DFT results

Formula, Space group, System, Functional, Remark, Result
amorphous InGaZnO4 (a-InGaZnO4), -, "Zn atom (bonded to 5 O; 2.69 Å from the defect) at interstitial H (charge +1; as a hydroxyl; nearest metals Ga at 2.4 Å, Zn at 2.5 Å, Zn at 2.7 Å, Zn at 2.8 Å and Ga at 3.0 Å)", HSE06 on r²SCAN geometries, such values missed their lab check; a learned potential made the glass, quadrupole coupling C_Q of ⁶⁷Zn -17.5 MHz
W at the Σ11 (332)[1-10] symmetric tilt grain boundary in bcc Mo, -, "most stable site, one solute atom per 0.93 nm²", r2SCAN, -, shortest W-Mo distance from the solute 2.72 Å; Bader charge of the W solute -0.17 e; Voronoi volume of the W solute 15.8 Å³
α-cristobalite SiO2(101) with 4.9 single silanols per nm², -, "band of the torsion of NH2 bonded to Mo (one mode per cell) at the reacting site after the step O-MoCl4* + NH3 → O-MoCl3(NH2)* + HCl (earlier: MoCl5 binds at O-H and loses Cl as HCl), 1.6 nm² cell", rev-vdW-DF2, not checked against measurements; the product may have lower forms, "infrared intensity (per cell, field normal to the surface) 0.0 km/mol"
non-crystalline AlOF, -, "reaction Al* + 3 F* + 3 SiCl4(g) → Al vacancy + AlCl3(g) + 3 SiFCl3(g) at a top Al atom (originally bonded to 4 F and 2 O), for a reconstructed variant of the surface, lateral cell area 1.39 nm²", rev-vdW-DF2//r²SCAN+rVV10, r2SCAN+rVV10 missed its lab check on which materials etch; one site of one small amorphous model, overall reaction energy per atom removed 3.95 eV
a-Si3N4 with 4.3 NH2/nm² and 4.3 NH/nm², -, "etch step (*N)3Si(NH2) + HF(g) → (*N)3SiF + NH3(g) (HF replacing NH2), Si site with initial Si-N bond lengths of 1.73, 1.73, 1.79 and 1.79 Å, cleavage of the 1.73 Å bond, 1.16 nm² surface cell", rev-vdW-DF2//r²SCAN+rVV10, "not checked against measurements; its edge-sharing tetrahedra may be unusually reactive; one patch of a glass that a learned potential made; one site of one small amorphous model; the surface is metastable, as it has a lower form", "reaction energy (from the separated reactants to the separated products) -1.00 eV; reaction energy (from the separated reactants to the adsorbed products, before desorption) -1.47 eV; desorption energy of the gaseous product 0.47 eV"
(0001)-oriented α-Al2O3 with its surface hydroxylated to 15.3 bridging OH per nm², -, "Si atom (in ClH2Si; bonded to 2 H and Cl, and to O of the surface) of the adsorbed product of the step O-H* + SiH2Cl2 → O-SiH2Cl* + HCl, adsorption density 0.73 nm⁻²", HSE06 ΔSCF on r²SCAN+rVV10 geometries, "its lab check passed, but had no case like this; the product may have lower forms", "core-level Si 2p3/2 binding energy (from the vacuum level of the adsorbate-free surface, calibrated to one measured line) 106.42 eV"
gas-phase reaction Zn(C2H5)(hfac) → ZnH(hfac) + C2H4, -, hfac: hexafluoroacetylacetonate, transition-state theory on r²SCAN-D4//PBE0-D3(BJ) with Lindemann falloff, the same calculation in ωB97M-V missed its lab check on main-group rates, "log10 of the rate constant in s⁻¹ (300 °C, in 100 Pa of N2) -4.3"
otherwise clean Si(001)-2×1, -, "reaction SH* → S* + H* (decomposition of an adsorbed fragment; the group's H moves to a surface Si atom that is two bonds from its site, and its S atom bonds to a surface Si atom that is two bonds from its site) at the two atoms of one dimer (Si-SH and Si-H), 2.36 nm² cell", rev-vdW-DF2//r²SCAN+rVV10, r2SCAN+rVV10 missed its lab check on barriers; a spin crossing wasn't calculated, activation barrier (from the start of the path) 0.66 eV
the reaction CFO* → CF* + O* on Ru(0001), -, -, r²SCAN+rVV10//rev-vdW-DF2, not checked against measurements, reaction energy (each species adsorbed separately) -1.05 eV
"antipolar orthorhombic Hf0.5Zr0.5O2 (Pbca) with 3.12 cat.% La, 3.12 cat.% Al and charge-compensating oxygen vacancies (1.56% of O sites)", -, "zero external stress, random alloy modelled by one Hf15Zr15LaAlO63 SQS", HSE06 on r²SCAN+rVV10 geometries, not checked against measurements, calculated band gap (counting any defect levels) 5.3 eV
bare C54-TiSi2(001) vs. a-SiO2 (4.1 OH/nm²), -, "initial uptake of HfCl4 after the inhibitor aniline (100 Pa; a layer with a one-molecule gap in each cell wherever it stays), partial pressure of the precursor: 10 Pa", transition-state theory on rev-vdW-DF2//r²SCAN+rVV10 (no better than guessing on published processes), "this method missed its lab check on sticking probabilities; first steps on ideal surfaces, not a film's selectivity; one patch of a glass that a learned potential made; the limits are for a further step that takes 1 s or no time; the slab has a lower form; this approach missed its lab check on selectivity; uptake on TiSi2(001) is rough", lower limit of log10 of the uptake rate on TiSi2(001) over that on SiO2 (150 °C) -13.7; lower limit of log10 of the uptake rate on TiSi2(001) over that on SiO2 (250 °C) -14.1; lower limit of log10 of the uptake rate on TiSi2(001) over that on SiO2 (350 °C) -14.0; upper limit of log10 of the uptake rate on TiSi2(001) over that on SiO2 (150 °C) -5.4; upper limit of log10 of the uptake rate on TiSi2(001) over that on SiO2 (250 °C) -4.9; upper limit of log10 of the uptake rate on TiSi2(001) over that on SiO2 (350 °C) -4.2
a shorted capacitor of tetragonal (P4mm) BaTiO3 (001) between VO2-ended SrVO3(001) electrodes, -, "17 cation planes thick, ending in BaO, cubic perovskite SrVO3 strained to fit the film, abrupt single-domain model, at the interface that the polarization points toward", r²SCAN+rVV10, not checked against measurements, areal density of contacts from the film's Ba to the electrode's V 25.4 per nm²; shortest length of contacts from the film's Ba to the electrode's V 3.43 Å; mean length of contacts from the film's Ba to the electrode's V 3.43 Å; areal density of contacts from the film's Ba to the electrode's Sr 6.4 per nm²; shortest length of contacts from the film's Ba to the electrode's Sr 3.83 Å; mean length of contacts from the film's Ba to the electrode's Sr 3.83 Å
amorphous HfO2 with 6.7 OH per nm², -, "reaction Hf(NMe2)4 → HfC8H24N4(H)* (in which the surface's O-H bond parts, with what it took from the surface in brackets; Hf(NMe2)4 = tetrakis(dimethylamido)hafnium) at a full inhibitor layer of benzenethiol (bound by PhSH + OH* → C6H5S* + H2O; 4.2 per nm²), 1.19 nm² cell, gas at 10 Pa", transition-state theory on r²SCAN+rVV10, not checked against measurements; an unconfirmed saddle; one patch of a glass that a learned potential made; other bonds change too; with estimated vibrations, "Arrhenius activation energy of the reaction from the adsorbed state (250 °C) 2.33 eV; log10 of the prefactor of the reaction from the adsorbed state in s⁻¹ (250 °C) 9.9; log10 of the rate constant of the reaction from the adsorbed state in s⁻¹ (250 °C) -12.5; log10 of the forward rate per site in s⁻¹, ignoring the reverse reaction (250 °C) -21.4"
"third intermediate in the aqueous cleavage of the Si-N bond of SiF-NH at a corner of the cage Si4(NH)6, whose other corners bear H (a cluster model of silicon nitride) by water (helped by H3PO4)", -, "3 further explicit waters, etchant at 1 mol/L, associative path; at this point: adduct", B3LYP-D4/C-PCM, -, Si-N distance (bond to the leaving group) 1.858 Å; Si-O distance (new bond) 1.673 Å; angle between the new bond and the bond to the leaving group 116 degrees
cubic ruthenium aluminide (RuAl), Pm-3m, "[011]-oriented step edge on the aluminum-terminated (100) face, vicinal (3 -1 1), 6.3 Å terraces, step height one layer, no reconstruction, stoichiometric, lowest-energy PBEsol edge termination at mid-range μ, minimum edge CN = 6 on Al, for Ru with CN = 10 within 3.09 Å", PBEsol, -, outward displacement from the bulk site (normal to the vicinal surface) -0.01 Å; mean change in its bond lengths from the bulk -1.5 %; centre of its occupied d states (relative to the Fermi level) -2.08 eV
amorphous In-Ga-Zn oxide (In:Ga:Zn = 1:3:6), -, "O atom (bonded to 1 In, 1 Ga and 2 Zn at 1.93 to 2.15 Å), defect-free, quenched sample 4", LAK on r²SCAN geometries, such values missed their lab check; a learned potential made the glass, quadrupole coupling C_Q of ¹⁷O -2.74 MHz
CH3C(CH)N on Al/Ni-terminated NiAl(110), -, -, rev-vdW-DF2, -, C-N bond length within the adsorbate 1.38 Å
interstitial Sb in a-SiN:H with 20 at.% H, -, "+2 charge state, Fermi level at the middle of the gap, averaged over supercells using the most stable site in each", PBEsol on r²SCAN geometries, not checked against measurements; the glass is a bond-switching model; the guest binds to a flaw of the glass in some cells, solution energy (against bulk Sb) 3.66 eV; solution energy (against a free Sb atom) 0.56 eV
fourth transition state in the aqueous cleavage of the Si-N bond of SiF3-N(SiH3)2 (a cluster model of silicon nitride) by water (helped by ethylenediamine), -, "3 further explicit waters, etchant at 1 mol/L, associative path; at this point: H transfer", B3LYP-D4/C-PCM, -, Si-N distance (bond to the leaving group) 1.985 Å; magnitude of the imaginary frequency 1160 cm-1
t-phase HfO2 (P42/nmc) with 6.25% Bi (cation-site basis) and 1.56% compensating O vacancies (O-site basis), -, "zero external stress, random alloy modelled by one Hf30Bi2O63 SQS", r²SCAN+rVV10, "this method missed its lab check; the tetragonal cell is distorted, and is tetragonal only on average", energy relative to the polar Pca21 phase 43.7 meV per formula unit
amorphous indium gallium oxide with an atomic In:Ga ratio of 3:1, -, "O atom (bonded to 4 In; to 3 In without the defect; 2.47 Å from the defect) at interstitial H (charge -1; as H on metal; nearest metals In at 1.8 Å, In at 2.0 Å, Ga at 2.4 Å, In at 2.9 Å and In at 3.5 Å)", LAK on r²SCAN geometries, such values missed their lab check; a learned potential made the glass; usually not the lowest form at this charge; includes a lasting rearrangement of the glass, quadrupole coupling C_Q of ¹⁷O 3.30 MHz
gas-phase dissociation BH2(AsH3)⁻ (rearranged) → BH2⁻ + AsH3, -, -, ωB97M-V//ωB97X-D3(BJ), not checked against measurements; a ground state's spin is unsure, dissociation energy at 0 K 4.32 eV
Si–N bond-breaking reaction between OH⁻ and a cluster mimicking silicon nitride (Si(OH)3-NH2) under aqueous conditions, -, "microsolvated by 4 extra waters, 1 mol/L etchant, associative route", LC-ωPBE-D3(BJ)/SMD//B3LYP-D4, "this method missed its lab check; in ωB97M-V/SMD it lies below a neighboring minimum, so is no barrier from that side", "Gibbs energy of the third transition state relative to the separated reactants (H transfer, 25 °C) -1.3 kJ/mol"
gas-phase dissociative electron attachment e⁻ + Co(CO)2(NO)(CNMe) → Co(CO)2(NO) + CNMe⁻ (as loosely held pieces), -, CNMe: methyl isocyanide, ωB97M-V//ωB97X-D3(BJ), not checked against measurements; spin-contaminated, thermochemical threshold energy at 0 K 1.63 eV
C occupying one N lattice site in an orthorhombic-phase Hf0.5Zr0.5O2 stack with TiN(111) top and bottom electrodes and excess O at an areal density of 5.6 nm⁻², -, "electrode site coordinated to 6 Ti, 1.1 Å in from interface 1, density per area 6.3×10¹³ cm⁻²", LAK, one site in one model; the oxide holds a little charge at the Fermi level; only its sign was checked against measurements, shift of the electron barrier (positive if the effective work function rises) 0.00 eV
gas-phase reaction CoCl2(tmeda) + SiH4 → CoHCl(tmeda) + SiH3Cl, -, tmeda: tetramethylethylenediamine, PBE0-D3(BJ), -, magnitude of the transition state's imaginary frequency 192 cm-1; Si-H distance in the transition state (breaking bond) 1.627 Å; Co-Cl distance in the transition state (breaking bond) 2.866 Å; Co-H distance in the transition state (forming bond) 1.719 Å; Cl-Si distance in the transition state (forming bond) 2.318 Å